Simulation summary

Crystal	System	Method	Remark	Result
a-In–Ga–Zn–O with cation ratio In:Ga:Zn = 1:3:6	O atom (bonded to 1 Ga and 3 Zn; 2.78 Å from the defect) at interstitial H (charge -1; as a hydroxyl; nearest metals Zn at 2.5 Å, Zn at 2.5 Å, Zn at 2.6 Å, Zn at 2.8 Å and Zn at 3.0 Å)	HSE06 on r2SCAN geometries	such values missed their lab check; a learned potential made the glass; it may ionize in a larger cell; metals trap two of the electrons, and in HSE06 such forms are almost never as stable as charge +1; the sign means little, as η is near 1	nuclear quadrupole coupling constant C_Q of ¹⁷O 2.82 MHz
a-In–Ga–Zn–O with cation ratio In:Ga:Zn = 2:1:1	O atom (bonded to 1 In, 1 Ga and 1 Zn; 3.93 Å from the defect) at interstitial H (charge +1; as a hydroxyl; nearest metals Zn at 2.5 Å, Ga at 2.5 Å, In at 2.6 Å, Ga at 2.7 Å and In at 2.8 Å)	HSE06 on r2SCAN geometries	such values missed their lab check; a learned potential made the glass	nuclear quadrupole coupling constant C_Q of ¹⁷O 3.78 MHz
a-In–Ga–Zn–O with cation ratio In:Ga:Zn = 5:1:3	O atom (bonded to 2 In and 2 Zn; 3.29 Å from the defect) at an O vacancy holding two H (charge +2; as one H on metal and a hydroxyl; the missing O was bonded to 2 In and 1 Zn; nearest metals In at 2.0 Å, In at 2.1 Å, Zn at 2.3 Å, In at 3.2 Å and Zn at 3.3 Å)	LAK on r2SCAN geometries	such values missed their lab check; a learned potential made the glass	nuclear quadrupole coupling constant C_Q of ¹⁷O 2.19 MHz
low-density amorphous InGaZnO₄ (5.24 g/cm³)	O atom (neighbours Zn at 1.90 Å (which has 4 O), In at 2.08 Å (4 O), In at 2.18 Å (5 O); 2.62 Å from the defect) at interstitial H (charge -1; as H on metal; nearest metals In at 1.9 Å, In at 2.1 Å, Ga at 3.1 Å, Ga at 3.1 Å and Zn at 3.4 Å)	DFT (r2SCAN)	such values missed their lab check; a learned potential made the glass; usually not the lowest form at this charge; the sign means little, as η is near 1	nuclear quadrupole coupling constant C_Q of ¹⁷O -4.18 MHz; electric field gradient asymmetry parameter 0.94